Computed values

RuAsO4 (No. 109), nitrogen incorporated on the oxygen sublattice (N_O) (next to 2 As and 1 Ru), 1-in-16 replacement by r²SCAN+D3(BJ)-ATM -> DOS near EF (about ±0.4 eV) 0.362 states/eV per atom
Ca2TaNb3Ru6 (I4mm) by r2SCAN -> density 9.210 g/cc, mean nearest-neighbor separation 2.723 Å, lattice parameter along the a axis 4.502 Å, unit cell dimension c 20.40 Å, mean separation ⟨d⟩ between niobium and its 8 closest neighbors 2.704 Å, mean separation ⟨d⟩ between tantalum and its 8 closest neighbors 2.703 Å
Ta2NbVN4 (No. 25), neutral niobium monovacancy (v_Nb), 32-atom cell, chemical potentials of the pure elements by LDA (remark: doubtful: it includes the strain energy of another functional's geometry) -> formation enthalpy 4.86 eV
InGa3N2As2 (No. 35), neutral gallium monovacancy (V_Ga) (site 2 of 2), 32-atom simulation cell by r2SCAN (remark: doubtful: the result may have an error that comes from the set-up or the analysis) -> mean radial displacement of the defect's first coordination shell (positive outward) 0.309 Å
CaPtGeSi2(100) (No. 107), 6.4-Å-thick slab by r²SCAN+SOC (remark: doubtful) -> DOS near EF (about ±0.2 eV) 0.449 states/eV per atom
HfNb2Ga2(100) (No. 127), 7.0-Å-thick slab by vdW-DF-C09 (remark: doubtful: it includes the strain energy of another functional's geometry) -> surface energy 2.87 J/m2
Hf2TiVO8 (No. 47), neutral titanium-on-hafnium antisite (Ti_Hf) (site 2 of 2), 36-atom simulation cell by HSE06 -> calculated gap between the highest occupied and lowest unoccupied levels 2.403 eV, net spin magnetic moment per cell 3 μB, highest spin magnetic moment among all atomic sites 0.911 μB
LaRhGe (C2/m), (110) surface, 8.2 Å film by WC -> DOS near EF (about ±0.2 eV) 0.859 states/eV per atom
tialite (Al2TiO5), palladium incorporated on the titanium sublattice (Pd_Ti), 1-in-6 replacement by r²SCAN+D3(BJ) -> ΔE_sub 9.76 eV
IrSb2(010) (No. 14), 6.6-Å-thick slab by HSE12 -> electron affinity 4.30 eV
Ba2MgF6 (No. 164) by HSE06 -> calculated minimum direct band gap 9.730 eV
Ra2TeF2 (No. 139), antimony incorporated on the tellurium sublattice (Sb_Te), 1-in-5 replacement by LDA (remark: doubtful: the cell's symmetry or starting geometry may have kept it from a lower structure) -> ΔE_sub 2.45 eV
KAuBr3 (C2/m), (100) surface, 10.8 Å film by PBEsol -> calculated minimum direct band gap 0.616 eV
WAs2 (C2/m) by SG4 -> DOS near EF (about ±0.4 eV) 0.409 states/eV per atom
CaSb2F12 (No. 5) by HISS -> calculated max. energy gap near EF 7.803 eV, calculated gap between the highest occupied and lowest unoccupied levels 7.803 eV
Fe13Si2 (No. 12) by SevenNet-l3i5 (machine-learned potential) (remark: without LO-TO splitting) -> highest Γ-point phonon frequency 334 cm-1
PtTe (No. 166), vanadium incorporated on the platinum sublattice, 1-in-14 replacement by rVV10 -> ΔE_sub 0.56 eV
In3GaP2Sb2 (No. 156), tin incorporated on the indium sublattice (Sn_In) (next to 3 P and 1 Sb), 8.33% Sn substitution by r2SCAN (remark: doubtful: the moment doesn't fit the electron count, so bands are partly filled on this k-mesh) -> net spin magnetic moment per cell 0.658 μB, highest spin magnetic moment among all atomic sites 0.099 μB
TiPtNi3Al5 (P1), neutral Ni vacancy (next to 8 Al and 4 Ni), 30-atom cell, from the pure elements by r2SCAN -> formation enthalpy 1.28 eV
Au4In3Sb (No. 25) by PET-OMat-S (machine-learned potential) (remark: doubtful: it relaxed to a cell whose proportions differ from the given one's by over 8%) -> formation energy -0.18 eV per atom
Rb2MnBr4 (No. 139) by SOGGA11 -> calculated max. energy gap near EF 2.417 eV, calculated gap between the highest occupied and lowest unoccupied levels 2.417 eV
CaYAuSn(110) (No. 216), 5.2-Å-thick slab by optB88-vdW -> valence band maximum below the vacuum level 3.59 eV
Si2GeSn(100) (No. 40), slab thickness 10.0 Å, H-passivated by HSE06 -> calculated minimum direct band gap 1.392 eV
ZnInF6(11-20) (No. 148), 7.9-Å-thick slab by mTASK -> DOS near EF (about ±0.2 eV) 0.651 states/eV per atom